PBEsol ΔSCF on r²SCAN+rVV10 geometries gives an F atom (bonded to La of the surface; accepting 3 H bonds from O) of reacted F2 (split into 2 × F (on La)) on (0001)-oriented hexagonal La$_2$O$_3$ with a hydroxylated surface carrying 10.0 OH sites per nm² (surface concentration Γ = 0.83 nm⁻²) (remark: not checked against measurements; one of several forms of this termination; the surface is metastable, as it has a lower form; other products may be lower; a little less sure, as it converged slowly) a BE(F 1s) − BE(F 1s, F bonded to F in F$_2$ gas) of -10.10 eV.
rev-vdW-DF2 with HSE06 band edges predicts that cadmium replacing aluminum (Cd$_{\mathrm{Al}}$) in luzonite Ga$_3$AlAs$_4$ (ordered alloy, chemical potentials referenced to the elemental phases) (remark: not checked against measurements) has a formation energy with the Fermi level at midgap of 1.29 eV and a favoured charge state with the Fermi energy at the middle of the band gap of -1 e.
r²SCAN+rVV10//rev-vdW-DF2 gives the surface reaction CH$_3$CH(CH$_2$)O_ads → CH$_3$CHCH$_2$_ads + O_ads on Ti$_5$Si$_3$(0001), Si/Ti termination (remark: not checked against measurements; run without spin, with rev-vdW-DF2's change with spin added; the program warned about an electronic state; an adsorbed atom has sunk below the surface) a reaction energy at infinite separation of the adsorbed species of -2.58 eV.
HISS gives carbon replacing oxygen (C$_{\mathrm{O}}$) in α-alumina (space group R-3c) (total magnetic moment 1 μB for q = +5 and 0 μB for q = +4, metastable configuration at q = +4) (remark: it has rearranged away from the named sites; one charge is never the lowest (negative U); the same atoms are lower as another defect; an unsure charge correction; such values missed their lab check) a PL band width W(0 K) for electron capture by the +5 state of 0.88 eV.
DD-r²SCAN gives the complex formed by the fluorine interstitial and beryllium replacing gallium (F$_{\mathrm{i}}$–Be$_{\mathrm{Ga}}$) in α-gallium nitride (lowest-energy structure taken separately for each charge) (remark: not checked against measurements) a (0/1-) level relative to the valence band maximum of 1.69 eV, a pressure dependence of the (0/-1) level above E$_V$, d(E$_T$ − E$_V$)/dP of 8 meV/GPa and a d(E$_C$ − E$_T$)/dp, 0/-1 level of 29 meV/GPa.
RPBE//r²SCAN+rVV10 predicts that the reaction S(g) → S(surface) on initially bare 4H-SiC(11-20) after adsorption of 0.9 S per nm² (periodic surface cell, 1.07 nm² in area) (remark: r2SCAN+rVV10 missed its lab check on metals) has a coverage-averaged reaction energy, 0 → this coverage of -4.07 eV.
r²SCAN ΔSCF on r²SCAN+rVV10 geometries predicts that a Cl atom (in Cl3Si; bonded to Si, and to Cu of the surface) of reacted SiCl4 (split into Cl3Si (on Cu and O) and Cl (on Cu)) on clean Cu$_2$O(111) surface (surface concentration Γ = 0.81 nm⁻²) (remark: not checked against measurements; another termination may be more stable; the surface is metastable, as it has a lower form; includes a rearrangement of the slab; other products may be lower) has an initial-state component of the Cl 2p3/2 binding energy shift with respect to Cl bound to Si in gaseous SiCl$_4$ of 1.18 eV.
DD-PBE0 on HSE06 geometries predicts that the complex formed by the nickel interstitial and a substitutional sulfur atom (Ni$_{\mathrm{i}}$–S$_{\mathrm{Si}}$) in silicon-I (charge +1, spin 1/2, about C1 symmetry, nucleus: Si with 1 Ni at 2.28 Å and 3 Si at 2.31 to 2.34 Å, 2.28 Å from the atom with the most spin) has a Voronoi spin population of the atom of 0.147 electrons.
ωB97X-D3(BJ) gives the gas-phase ligand exchange WH2Cl4 + BH3 → WH3Cl3 + BH2Cl a Δ$_r$S(298 K, 1 bar) of 11.5 J/(mol K) and a ZPE contribution to the enthalpy of reaction of 5.6 kJ/mol.
RPBE ΔSCF on r²SCAN+rVV10 geometries predicts that a surface N atom (bonded to 3 Ta, and to Ta of the adsorbate; 0.2 Å above the adsorbate-free surface's top heavy atom) beside the adsorbed product of the step N-TaCl4* + NH2 → N-TaCl3(NH2)* + Cl (earlier: TaCl5 binds at N-H and loses Cl as HCl) on θ-TaN(0001), with a full layer of NH in the places of the next N (surface concentration Γ = 1.12 nm⁻²) (remark: its lab check passed, but had no case like this; an idealized termination; the slab is probably too thin, so it may be 0.4 eV off; the product may have lower forms) has a N 1s BE (vs. E$_F$, one-point calibration to experiment) of 396.68 eV and a N 1s core-level shift with respect to the substrate line of -1.35 eV.
DFT-r2SCAN predicts that an O atom (bonded to 2 In and 1 Ga at 1.84 to 2.16 Å) in amorphous In-Ga oxide (In:Ga = 1:2) (defect-free, quenched sample 7) (remark: such values missed their lab check; a learned potential made the glass) has a NQCC C_Q for ¹⁷O of 5.75 MHz and a quadrupolar asymmetry parameter η$_Q$ of 0.27.
r²SCAN + one-dimensional multiphonon theory with HSE06 coupling predicts that platinum replacing indium (Pt$_{\mathrm{In}}$) in zinc-blende indium phosphide (spin state with total moment 3 μB for defect charge 0 and 2 μB for defect charge -1) (remark: the spin is unsure; from an extrapolated curve; other routes probably dominate; such values missed their lab check badly, and real capture can be far faster) has a σ$_p$ (direct multiphonon, 300 K, q = -1) of 3.3e-18 cm².